DFT results

| compound | space group | theory | remark | result |
|---|---|---|---|---|
| Cu1 O7 Se2 V1 | P2_1/c | r2SCAN+rVV10 | - | highest phonon frequency 998 cm-1; highest longitudinal phonon frequency at gamma 998 cm-1; mean phonon frequency 377 cm-1; Debye temperature of the mean phonon frequency 722 K; widest phonon gap 121 cm-1; zero point energy 70.0 meV/atom |
| Nb3 O24 P6 Ta1 | R3 | DFT (r2SCAN) | has imaginary modes; may be too low, without LO-TO splitting | highest phonon frequency 1197 cm-1 |
| Al2 Ca5 P6 | Pbam | DFT (r2SCAN) | - | highest phonon frequency 448 cm-1; mean phonon frequency 227 cm-1; Debye temperature of the mean phonon frequency 435 K; widest phonon gap 27 cm-1; zero point energy 42.2 meV/atom; isochoric specific heat at 298 K 0.660 J/(g K) |
| TaNi3 | Pmmn | DFT (r2SCAN) | - | highest phonon frequency 287 cm-1; mean phonon frequency 188 cm-1; Debye temperature of the mean phonon frequency 360 K; widest phonon gap 0 cm-1; zero point energy 34.9 meV/atom; isochoric specific heat at 298 K 0.260 J/(g K) |
| BaCuCrTe3 | P21/m | r2SCAN+rVV10 | may be too low, without LO-TO splitting | highest phonon frequency 228 cm-1 |
| GaF3 | R-3c | DFT (r2SCAN) | - | highest phonon frequency 666 cm-1; highest longitudinal phonon frequency at gamma 666 cm-1; mean phonon frequency 316 cm-1; Debye temperature of the mean phonon frequency 606 K; widest phonon gap 16 cm-1; zero point energy 58.7 meV/atom |
| F6 Na2 Sn1 | P4_2/mnm | DFT (r2SCAN) | - | highest phonon frequency 605 cm-1; highest longitudinal phonon frequency at gamma 605 cm-1; mean phonon frequency 264 cm-1; Debye temperature of the mean phonon frequency 506 K; widest phonon gap 121 cm-1; zero point energy 49.0 meV/atom |
| Cu6TaVS8 | P-4m2 | DFT (r2SCAN) | - | highest phonon frequency 460 cm-1; highest longitudinal phonon frequency at gamma 459 cm-1; mean phonon frequency 221 cm-1; Debye temperature of the mean phonon frequency 423 K; widest phonon gap 89 cm-1; zero point energy 41.0 meV/atom |
| Co1 F6 Si1 | R-3 | r2SCAN+U | - | highest phonon frequency 848 cm-1; highest longitudinal phonon frequency at gamma 846 cm-1; mean phonon frequency 372 cm-1; Debye temperature of the mean phonon frequency 714 K; widest phonon gap 99 cm-1; zero point energy 69.3 meV/atom |
| Mg3Ni2Ga | Fd-3m | DFT (r2SCAN) | - | highest phonon frequency 315 cm-1; mean phonon frequency 198 cm-1; Debye temperature of the mean phonon frequency 379 K; widest phonon gap 0 cm-1; zero point energy 36.8 meV/atom; isochoric specific heat at 298 K 0.531 J/(g K) |
| Ba3 In1 La1 O6 | R-3c | DFT (r2SCAN) | - | highest phonon frequency 517 cm-1; mean phonon frequency 225 cm-1; Debye temperature of the mean phonon frequency 431 K; widest phonon gap 0 cm-1; zero point energy 41.8 meV/atom; isochoric specific heat at 298 K 0.319 J/(g K) |
| Cd1 Mg1 Se2 | I-42d | r2SCAN+rVV10 | - | highest phonon frequency 317 cm-1; highest longitudinal phonon frequency at gamma 317 cm-1; mean phonon frequency 159 cm-1; Debye temperature of the mean phonon frequency 304 K; widest phonon gap 80 cm-1; zero point energy 29.5 meV/atom |
| LaBiO4 | P21/c | DFT (r2SCAN) | - | highest phonon frequency 653 cm-1; highest longitudinal phonon frequency at gamma 653 cm-1; mean phonon frequency 298 cm-1; Debye temperature of the mean phonon frequency 572 K; widest phonon gap 6 cm-1; zero point energy 55.4 meV/atom |
| BaZn | Pm-3m | DFT (r2SCAN) | - | highest phonon frequency 100 cm-1; mean phonon frequency 69 cm-1; Debye temperature of the mean phonon frequency 132 K; widest phonon gap 0 cm-1; zero point energy 12.8 meV/atom; isochoric specific heat at 298 K 0.244 J/(g K) |
| CaCu5-type YCu5 | - | DFT (r2SCAN) | - | highest phonon frequency 292 cm-1; mean phonon frequency 156 cm-1; Debye temperature of the mean phonon frequency 299 K; widest phonon gap 0 cm-1; zero point energy 28.9 meV/atom; isochoric specific heat at 298 K 0.349 J/(g K) |
| Gd3 O12 Sc5 | Ia-3d | DFT (r2SCAN) | - | highest phonon frequency 742 cm-1; mean phonon frequency 336 cm-1; Debye temperature of the mean phonon frequency 644 K; widest phonon gap 53 cm-1; zero point energy 62.4 meV/atom; isochoric specific heat at 298 K 0.441 J/(g K) |